{"compound": "ZrCp2 adsorbed on Al-terminated D023-ZrAl3(110)", "method": "rev-vdW-DF2", "remark": "this method missed its lab check", "formation energy with Zr(s), CH4(g) and H2(g) as reference states [eV]": 8.76}
{"compound": "rutile SnO2", "system": "substitutional rhenium on the tin site, net spin 0 μB at charge +3 and 1 μB at charge +2", "method": "DD-r²SCAN", "remark": "such barriers missed their lab check, and real ones can be far lower", "ΔEb for electron capture, q = +3 (classical, from potential energy curves along the configuration coordinate) [eV]": 1.28, "Marcus barrier height for electron trapping at the defect with charge +3 [eV]": 1.26, "classical barrier for hole capture at charge state +2 (configuration-coordinate diagram) [eV]": 0.01, "activation barrier for capture of a hole at charge +2, Marcus model [eV]": 0.01}
{"compound": "H-transfer step from adsorbed CHCHCCHCCH to the Ir(100) surface, CHCHCCHCCH* → CHCHCCHCC* + H*", "method": "r²SCAN+rVV10//rev-vdW-DF2", "remark": "the same calculation in rev-vdW-DF2 missed its lab check", "activation energy (Ea) relative to the adsorbed reactant state [eV]": 0.92}
{"compound": "Ge(100)-(2×1) surface made up of H–Ge–Ge–SH dimers with all SH groups on one side of the row", "system": "band of the Mo-S stretch of S bonded to Ge and Mo (one mode per cell) at the reacting site after the step S-H* + MoO2Cl2 → S-MoO2Cl* + HCl, A_cell = 1.3 nm²", "method": "r²SCAN+rVV10", "remark": "the product may have lower forms", "harmonic vibrational wavenumber ν̃ [cm^-1]": 450, "harmonic wavenumber after deuteration (H → D) [cm^-1]": 450}
{"compound": "Ga_Hf defect near the interface between amorphous HfO2 and the amorphous InGa3Zn2O8 beneath it", "system": "layer: amorphous HfO2, distance from interface 2: 0.8 Å, bonded atoms: 6 O", "method": "r2SCAN meta-GGA", "remark": "one site in one model; involves a charge at which the stack's own anions bond to each other; the same calculation in HSE06 missed its lab check", "Et − Ev (+1/-1), a-InGa3Zn2O8 [eV]": 0.30}
{"compound": "reduced-density amorphous InGaZnO4 (ρ = 5.53 g cm⁻³)", "system": "O atom (neighbours In at 2.15 Å (which has 5 O), In at 2.21 Å (5 O), In at 2.28 Å (5 O), In at 2.28 Å (5 O)), quenched structure 8, no defects, broadening of 1 eV, energy axis shifted so the ZnO peak matches experiment", "method": "r²SCAN with a full core hole", "remark": "not checked against measurements; a learned potential made the glass", "cross section at the 1st of 3 maxima in the O K-edge NEXAFS spectrum [Mb]": 0.90, "O K-edge absorption cross section at the 2nd of 3 peaks [Mb]": 0.82, "peak absorption cross section σ_peak at the oxygen K edge (3rd peak out of 3) [Mb]": 0.47}
{"compound": "a-InGaO (In:Ga = 2:1)", "system": "In atom (bonded to 4 O; to 6 O without the defect; 2.39 Å from the defect) at interstitial H (charge -1; as a hydroxyl; nearest metals Ga at 2.3 Å, In at 2.4 Å, In at 2.5 Å, In at 2.7 Å and In at 2.8 Å)", "method": "LAK on r²SCAN geometries", "remark": "such values missed their lab check, which had only other elements; a learned potential made the glass; it may ionize in a larger cell; metals trap two of the electrons, and in HSE06 such forms are almost never as stable as charge +1", "quadrupole coupling constant C_Q of ¹¹⁵In [MHz]": -184}
{"compound": "amorphous In-Ga oxide (In:Ga = 1:5)", "system": "O atom (of a hydroxyl; neighbours Ga at 1.91 Å (which has 4 O), Ga at 1.95 Å (5 O); H at 0.992 Å; 0.99 Å from the defect) at interstitial H (charge +1; as a hydroxyl; nearest metals Ga at 2.3 Å, Ga at 2.5 Å, Ga at 2.6 Å, Ga at 2.7 Å and Ga at 2.9 Å)", "method": "r2SCAN meta-GGA", "remark": "not checked against measurements; a learned potential made the glass; without the cell's charged background, about 0.2 eV higher per unit of positive charge; with the core hole its sign may differ", "initial-state O 1s core-level shift (CLS) from the mean O binding energy in the defect-free film [eV]": 1.08, "initial-state contribution to the O 1s binding energy shift, referenced to the same atom with no defect present [eV]": 1.14}
{"compound": "unpassivated InAs(110) surface", "system": "reaction InMe3 → InMe2* + Me* (dissociative adsorption), lateral cell area of 1.57 nm²", "method": "HSE06-D3(BJ)//r²SCAN+rVV10", "remark": "not checked against measurements", "E_ads before reaction (negative = bound) [eV]": -1.38, "reaction energy from separated reactants to product [eV]": -1.72}
{"compound": "a-InGaO (In:Ga = 1:2)", "system": "O atom (bonded to 3 Ga; 3.66 Å from the defect) at an O vacancy (charge +2; the missing O was bonded to 1 In and 2 Ga; nearest metals Ga at 2.1 Å, In at 2.1 Å, Ga at 2.2 Å, Ga at 2.6 Å and Ga at 3.4 Å)", "method": "LAK on r²SCAN geometries", "remark": "such values missed their lab check; a learned potential made the glass", "NQCC C_Q for ¹⁷O [MHz]": 5.34}
{"compound": "Al2Pt", "space_group": "Fm-3m, #225", "system": "interstitial Br atom (Br(i)), Br on the Pt site with the host atom pushed off it, p(Br2) = 1 bar, assuming no compound formation", "method": "PBEsol on rescaled r²SCAN geometries", "remark": "not checked against measurements; the lowest interstitial has a host atom off its site, which may take a high barrier to reach; in the undisturbed crystal it would dissolve less, bind to vacancies much more strongly and perhaps move faster", "log10 of the bromine solubility (atoms per host atom) at 100 °C": -15.2, "log10 of the bromine solubility (atoms per host atom) at 400 °C": -10.1, "log10 of the bromine solubility (atoms per host atom) at 800 °C": -7.6}
{"compound": "O-deficient orthorhombic Pca2_1 ZrO2 with uncompensated vacancies on 1.56% of the O sites", "system": "film normal (001), +2% biaxial strain, Zr32O63 supercell, collective polarization reversal through Pbcm (No. 57), oxygen crossing the cation planes", "method": "r²SCAN+rVV10", "remark": "this method missed its lab check; real films switch at far lower fields", "ideal coercive field from the steepest point of the switching energy profile, forward [MV/cm]": 12.4, "intrinsic switching field from the maximum slope of the energy path, backward [MV/cm]": 12.4}
{"compound": "amorphous mixed oxide of indium, gallium and zinc in the atomic proportions 3:2:1", "system": "Ga atom (bonded to 4 O; to 5 O without the defect; 3.38 Å from the defect) at an O vacancy holding one H (charge -1; as H on metal; the missing O was bonded to 1 In, 1 Ga and 1 Zn; nearest metals Zn at 1.9 Å, Ga at 1.9 Å, In at 2.2 Å, Ga at 3.2 Å and In at 3.7 Å)", "method": "HSE06 on r²SCAN geometries", "remark": "such values missed their lab check; a learned potential made the glass; metals trap two of the electrons, and in HSE06 such forms are almost never as stable as charge +1", "⁷¹Ga quadrupolar coupling constant C_Q [MHz]": 22.8}
{"compound": "second transition state in the aqueous cleavage of the Si-Si bond of SiH2F-SiH3 (a cluster model of silicon) by HF with H3O⁺", "system": "3 further explicit waters, etchant at 1 mol/L, its parts already together, associative path; at this point: Si-Si breaks and H transfer", "method": "ωB97M-V/SMD//B3LYP-D4", "Wiberg index of the scissile Si–Si bond to the leaving group": 0.44, "IAO atomic charge at the Si centre [e]": 1.32, "IAO partial charge of the leaving silicon atom [e]": -0.08}
{"compound": "aqueous conversion of [Ce(C6H4O2)2(OH)(H2O)]²⁻ (roughly trigonal prismatic, doublet, ligand bound by 4 phenolic O) to [Ce(C6H4O2)2(OH)(H2O)2]²⁻ (octahedral, doublet, ligand bound by 3 phenolic O)", "system": "balanced by liquid water; ligand, in any protonation state: catecholate", "method": "ωB97M-V/SMD//B3LYP-D4 with no outer waters", "remark": "not checked against measurements", "standard Gibbs free energy change at 25 °C [kJ/mol]": 15.6}
{"compound": "Al0.25Ga0.75N/Si3N4 heterostructure formed on the polar surfaces of Al0.25Ga0.75N", "system": "Al atom (bonded to 3 N at 1.87 to 1.88 Å and 1 Se at 2.38 Å; bonded to the added Se; 1.0 Å into the Al0.25Ga0.75N from the interface at the metal face (0001) of Al0.25Ga0.75N) at an N dangling bond (backed by two Si and one Al) with Se in place of the N (charge 0; 1.4 Å into the amorphous Si3N4 from the interface at the metal face (0001) of Al0.25Ga0.75N) in a stack", "method": "PBEsol ΔSCF on HSE06 geometries", "remark": "atoms' shifts narrowly missed their lab check; one small model of the interface; the frozen core made Al's shifts 12% off in test molecules", "EB(Al 2p) − ⟨EB⟩(Al 2p inside defect-free Al0.25Ga0.75N) [eV]": -0.02, "initial-state component of the Al 2p binding-energy shift, referenced to the average peak position inside the pristine Al0.25Ga0.75N [eV]": 0.13, "total Al 2p BE shift minus its initial-state part (ref. mean line inside defect-free Al0.25Ga0.75N) [eV]": -0.15}
{"compound": "AlCl3 on Al-terminated Al3Ta(110) with a preadsorbed N(CH3)2 density of 3.6 × 10¹⁴ cm⁻²", "system": "lateral cell area: 1.4 nm²", "method": "r²SCAN+rVV10//rev-vdW-DF2", "remark": "the same calculation in rev-vdW-DF2 missed its lab check on clean surfaces", "adsorption energy (negative values indicate binding) [eV]": -1.97, "change in adsorbate binding energy from the clean surface (positive = weakened, negative = strengthened) [eV]": 0.46}
{"compound": "FE-phase HfO2 (Pca21) with [Y] = 6.25% of cation sites, compensating [V_O] = 1.56% of O sites and the dopants filling consecutive cation c-planes one by one", "system": "uniform P → −P switching, polar ↔ spacer layer conversion, unstressed Hf30Y2O63 cell", "method": "DFT (PBEsol)", "remark": "the same calculation in r2SCAN+rVV10 missed its lab check; another path to the same state is lower; real films switch at far lower fields", "ideal coercive field from the steepest point of the switching energy profile, forward [MV/cm]": 16.4, "intrinsic switching field from the maximum slope of the energy path, backward [MV/cm]": 15.2}
{"compound": "In_Hf defect near the interface between amorphous HfO2 and the amorphous InGaZn4O7 beneath it", "system": "layer: amorphous HfO2, distance from interface 2: 0.6 Å, bonded atoms: 7 O", "method": "HISS", "remark": "one site in one model; a metastable level in HSE06; not converged with the cell's size; the same calculation in HSE06 missed its lab check", "Et − Ev (0/-1), a-InGaZn4O7 [eV]": 1.33}
{"compound": "amorphous Ga-Zn oxide (Ga:Zn = 1:1)", "system": "O atom (bonded to 3 Zn; 3.28 Å from the defect) at interstitial H (charge +1; as a hydroxyl; nearest metals Zn at 2.4 Å, Zn at 2.5 Å, Zn at 2.5 Å, Ga at 3.0 Å and Zn at 3.0 Å)", "method": "r2SCAN meta-GGA", "remark": "not checked against measurements; a learned potential made the glass; without the cell's charged background, about 0.2 eV higher per unit of positive charge; with the core hole its sign may differ", "initial-state O 1s core-level shift (CLS) from the mean O binding energy in the defect-free film [eV]": -0.52, "initial-state contribution to the O 1s binding energy shift, referenced to the same atom with no defect present [eV]": 0.04}
{"compound": "diamond (C)", "system": "vacancy next to a substitutional N impurity (VC–NC), charge 0, spin 1/2, about Cs symmetry, nucleus: C with 4 C at 1.54 to 1.57 Å, 4.4 Å from the atom with the most spin, mean of 2 alike", "method": "r²SCAN on HSE06 geometries", "remark": "may be spin-contaminated; in a test radical the isotropic part was over 25% off the all-electron value", "¹³C Fermi contact term a [MHz]": -28.6, "b(¹³C) (where A∥ = a + 2b) [MHz]": -4.09}
{"compound": "the aqueous conversion of [Ce(NCS)(H2O)7]²⁺ (dodecahedral, doublet, ligand bound by 1 N) to [Ce(NCS)(H2O)6]²⁺ (capped trigonal prismatic, doublet, ligand bound by 1 N)", "system": "balanced by liquid water; ligand, in any protonation state: thiocyanate", "method": "LC-ωPBE-D3(BJ)/SMD//B3LYP-D4 with no outer waters", "remark": "not checked against measurements", "standard Gibbs free energy change at 25 °C [kJ/mol]": 6.4}
{"compound": "the reaction Ti(CH2)(CH3)Cp2* → Ti(CH3)Cp2* + CH2* on Si/Ti-terminated Ti5Si3(0001)", "method": "rev-vdW-DF2", "remark": "the program warned about an electronic state; the barrier may be far too high, as the path may not begin at the reactant's lowest pose", "d(Ti–C) at the transition state for the bond being cleaved [Å]": 3.02, "ν_imag of the transition state (magnitude, slab frozen) [cm^-1]": 85, "transition-state net Bader charge of the adsorbate [e]": -0.86, "ZPE(TS) − ZPE(reactant state) [eV]": 0.18}
{"compound": "diffusive transport of oxygen along the Σ3[1-10](111) symmetric tilt GB in molybdenum (bcc)", "method": "r2SCAN meta-GGA", "remark": "this method missed its lab check", "Em of interstitial O along [1-10] [eV]": 1.64, "Em of interstitial O along [11-2] [eV]": 1.65}